hybrid DFT (HSE06) predicts that a defect pair of the Hf vacancy and a substitutional Si impurity at the Hf site in m-hafnium dioxide (in the lowest form on its migration path) (remark: a rival form or path lies close; not checked against measurements) has a lowest principal value of the elastic dipole (positive if it expands the crystal) (charge -4, Fermi level at the valence band top) of 4.5 eV, a middle principal value of the elastic dipole (positive if it expands the crystal) (charge -4, Fermi level at the valence band top) of 7.8 eV and a highest principal value of the elastic dipole (positive if it expands the crystal) (charge -4, Fermi level at the valence band top) of 23.8 eV.

r2SCAN-D4/SMD//B3LYP-D4 gives the aqueous-phase reaction of OH⁻ with Ge(GeH3)(OH)2-GeH3 (Ge cluster model) that breaks the Ge-Ge bond (3 further explicit waters, etchant at 1 mol/L, associative path) (remark: this method missed its lab check) a Gibbs energy of the product complex relative to the separated reactants (25 °C) of -3.1 kJ/mol.

ωB97M-V//ωB97X-D3(BJ) predicts that the gas-phase dissociation InH(OH)2⁺ (rearranged) → InH(OH)⁺ + OH (remark: not checked against measurements) has a dissociation energy at 0 K of 3.37 eV.

RPBE//rev-vdW-DF2 gives the Al(C2H5)3* fragmentation step giving Al(C2H5)2* + C2H5* on a θ-CuAl2(001) slab terminated by Al (remark: this method puts whole depositions too far uphill) a reaction energy (each species adsorbed separately) of -0.29 eV.

HSE06-D3(BJ)//r2SCAN+rVV10 gives the reaction O-H* + HfCpCl3 → O-HfCl3* + CpH (HfCpCl3 = trichloro(cyclopentadienyl)hafnium) on Cu2O(100) with bridging OH at an areal density of 5.6/nm², standing in for copper's native oxide (1.43 nm² cell) (remark: r2SCAN+rVV10 missed its lab check on barriers) a transition-state energy (relative to the separated reactants) of -0.44 eV.

DFT (r2SCAN) gives a Ga atom (bonded to 4 O; 3.33 Å from the defect) at an O vacancy (charge +2; the missing O was bonded to 1 In and 2 Ga; nearest metals Ga at 1.9 Å, Ga at 2.0 Å, In at 2.4 Å, Ga at 3.3 Å and Ga at 3.5 Å) in low-density a-InGaZnO4 (ρ = 4.75 g/cm³) (remark: such values missed their lab check; a learned potential made the glass) a quadrupole coupling C_Q of ⁷¹Ga of 6.9 MHz and a field-gradient asymmetry η of 0.78.

transition-state theory with Eckart tunneling on PW6B95-D3(BJ)//ωB97X-D3(BJ) gives the addition WOF4(g) + N2H4(g) → W(NH2NH)(OH)F4(g) (remark: not checked against measurements; may be far slower at low pressure) a log10 of the rate constant in cm³ molecule⁻¹ s⁻¹ (100 °C, high-pressure limit) of -19.8, a log10 of the rate constant in cm³ molecule⁻¹ s⁻¹ (200 °C, high-pressure limit) of -18.9, a log10 of the rate constant in cm³ molecule⁻¹ s⁻¹ (300 °C, high-pressure limit) of -18.3 and a log10 of the rate constant in cm³ molecule⁻¹ s⁻¹ (400 °C, high-pressure limit) of -17.7.

ωB97M-V//r2SCAN+rVV10 gives the ligand transfer F* + AlCl(CH3)2 → CH3* + AlFCl(CH3), which hands CH3 to a top Al atom (originally bonded to 6 F) on six-coordinate site of α-AlF3(01-12) (1.92 nm² cell) (remark: r2SCAN+rVV10 missed its lab check on barriers; a higher saddle may lie on the way; a lower path may exist; the barrier may be largely the molecule's release from another site; the saddle may be that of another motion) an activation barrier (from the adsorbed state) of 1.42 eV, a transition-state energy (relative to the separated reactants) of -0.75 eV, a reverse barrier (from the adsorbed products) of 1.93 eV and an overall barrier (largest rise from any state to a later one, desorption included) of 2.79 eV.

DFT (r2SCAN) gives a Zn atom (bonded to 4 O; 3.43 Å from the defect) at an O vacancy holding one H (charge -1; as H on metal; the missing O was bonded to 3 In; nearest metals In at 2.1 Å, In at 2.1 Å, In at 2.3 Å, In at 3.5 Å and Zn at 3.5 Å) in amorphous In-Zn oxide (In:Zn = 1:5) (remark: not checked against measurements; a learned potential made the glass; it may ionize in a larger cell; metals trap two of the electrons, and in HSE06 such forms are almost never as stable as charge +1; without the cell's charged background, about 0.2 eV higher per unit of positive charge; with the core hole its sign may differ) an initial-state Zn 1s binding-energy shift (relative to its element's mean in the defect-free film) of -0.19 eV and an initial-state Zn 1s binding-energy shift (relative to the same atom without the defect) of -0.12 eV.

CCSD(T)//PBE0-D3(BJ) predicts that the gas-phase reaction Al(CH3CH(CH2)CH3)2(acac) → Al(CH3CH(CH2)CH3)(acac)(CH3) + CH3CHCH2 (acac: acetylacetonate) (remark: the same calculation in ωB97M-V missed its lab check on main-group barriers) has an activation enthalpy at 298 K (one step) of 248.1 kJ/mol.

LC-ωPBE-D3(BJ)/SMD//B3LYP-D4 predicts that the aqueous oxidation of the Si-Si bond of Si(OSiH3)(SiH3)2-SiH3 (a cluster model of silicon under its native oxide) by H2O2 (3 further explicit waters, etchant at 1 mol/L, multistep oxidation) (remark: this method missed its lab check; in ωB97M-V/SMD it lies below a neighboring minimum, so is no barrier from that side) has a Gibbs energy of the first transition state relative to the separated reactants (Si-O forms and 2 H transfers, 25 °C) of 84.0 kJ/mol.

r2SCAN + spin-orbit coupling + Boltzmann transport predicts that D022 tantalum trialuminide (D022 structure) (remark: the same calculation in r2SCAN missed its lab check) has a phonon-limited resistivity at 295 K (along a) of 28.5 μΩ cm, a phonon-limited resistivity at 295 K (along c) of 43.4 μΩ cm and a phonon-limited resistivity at 295 K (averaged over directions) of 32.2 μΩ cm.

HSE06 on r2SCAN geometries predicts that an O vacancy holding one H (charge 0; as H on metal; the missing O was bonded to 2 Ga and 2 Zn; nearest metals Ga at 1.9 Å, Zn at 2.1 Å, Ga at 2.1 Å, Zn at 3.2 Å and Ga at 3.2 Å) in a-GaZnO (Ga:Zn = 2:1) (remark: not checked against measurements; a learned potential made the glass; this form is never the stable one in HSE06) has a standard deviation of the whole ESR pattern from In, Ga and H hyperfine splittings of 95.4 mT, a standard deviation of the whole ESR pattern from In, Ga and H hyperfine splittings (without the nucleus that adds most) of 3.2 mT and a participation ratio of the spin (as a share of a cell of about 170 atoms) of 0.029.

rev-vdW-DF2 gives cyclo[CCHCH2CH2CHCH]* → cyclo[CCHCH2CHCHCH]* + H* on Co(0001) (remark: not checked against measurements) a reaction energy (each species adsorbed separately) of -0.29 eV.

hybrid DFT (HSE06) gives an interstitial Ti atom in germanium-I (in its lowest form at each charge) a change in formation energy at a hydrostatic volume change of -1.5% (charge +1, Fermi level at the valence band top) of 89 meV, a change in formation energy at a hydrostatic volume change of +1.5% (charge +1, Fermi level at the valence band top) of -85 meV, a change in formation energy at -2% biaxial strain in the (001) plane in the most favourable orientation (charge +1, Fermi level at the valence band top) of 259 meV, a change in formation energy at +2% biaxial strain in the (001) plane in the most favourable orientation (charge +1, Fermi level at the valence band top) of 32 meV, a change in formation energy at -1% strain under uniaxial stress along [110] in the most favourable orientation (charge +1, Fermi level at the valence band top) of 104 meV and a change in formation energy at +1% strain under uniaxial stress along [110] in the most favourable orientation (charge +1, Fermi level at the valence band top) of 6 meV.

ωB97M-V/SMD//B3LYP-D4 predicts that the aqueous cleavage of the Si-O bond of SiF3-OSO2OH (a cluster model of SiO2 in sulfuric acid) by H3PO4 (3 further explicit waters, etchant at 1 mol/L, associative path) (remark: this method missed its lab check; the change with temperature is unreliable) has a Gibbs energy barrier at 80 °C (largest rise from the reactants or any minimum reached first) of 36.5 kJ/mol, a log10 of the Eyring rate per bond in s⁻¹ (80 °C, 1 mol/L of etchant) of 7.5, a Gibbs energy barrier at 160 °C (largest rise from the reactants or any minimum reached first) of 35.5 kJ/mol and a log10 of the Eyring rate per bond in s⁻¹ (160 °C, 1 mol/L of etchant) of 8.7.

r2SCAN+rVV10 gives the removal of one surface atom as AlF3(g) on initially bare (10-10) surface of AlN after replacing 6.5 N per nm² with 3 F each (0.93 nm² cell) (remark: not checked against measurements; a rebuilt layer, which a real surface needn't reach; an upper bound) a removal energy (at the easiest site found, with any ligands taken from the surface) of 3.40 eV.

B2GP-PLYP-D3(BJ)//ωB97X-D3(BJ) gives the reaction GaCl2(g) + e⁻ → GaCl(g) + Cl⁻(g) (remark: not checked against measurements) a thermochemical threshold energy at 0 K of -1.50 eV.

PBE0-D3(BJ) predicts that the gas-phase reaction MoBr4 + H2 → MoHBr3 + HBr (remark: not checked against measurements) has a reaction enthalpy at 298 K of 110.1 kJ/mol and a reaction entropy at 298 K and 1 bar of 45 J/(mol K).

CCSD(T)//ωB97X-D3(BJ) gives the reaction WF3Cl2(g) + e⁻ → WF3Cl⁺(g) + Cl⁻(g) + e⁻ (remark: not checked against measurements) a thermochemical threshold energy at 0 K of 8.39 eV.

harmonic transition-state theory on optB88-vdW//rev-vdW-DF2 gives the reaction SiH(CH3)2* → SiHCH3* + CH3* on Ru(0001) (remark: the same calculation in rev-vdW-DF2 missed its lab check on barriers) a log10 of the forward rate constant in s⁻¹ (200 °C) of 8.3, a log10 of the forward rate constant in s⁻¹ (300 °C) of 9.1 and a log10 of the forward rate constant in s⁻¹ (400 °C) of 9.6.

hybrid DFT (HSE06) gives a substitutional Cd impurity at the Si site in sinoite (disilicon dinitride oxide) a zero phonon line (electron capture at charge -1) of 4.65 eV, a relaxation energy (electron capture at charge -1) of 0.69 eV, a mean phonon energy (electron capture at charge -1) of 105 meV, a lower bound on the Huang Rhys factor (electron capture at charge -1) of 6.6, a classical barrier to nonradiative capture (electron capture at charge -1) of 5.65 eV and an emission peak if radiative (electron capture at charge -1) of 3.96 eV.

RPBE on rescaled r2SCAN geometries gives a substrate-free layer, 1.77 nm thick, parallel to the (100) plane of cobalt disilicide (space group #225) (13 atomic layers, both faces Si-terminated) a density of states at the Fermi level of 0.450 states/(eV atom).

ωB97M-V//r2SCAN+rVV10 predicts that the reaction Ni(NH2)* + Cl* → Ni vacancy + NiCl(NH2)(g) at a top Ni atom (originally bonded to 5 Cl) on NiCl2(10-14) slab (1.44 nm² cell) (remark: not checked against measurements) has a desorption energy of the etch product of 3.77 eV.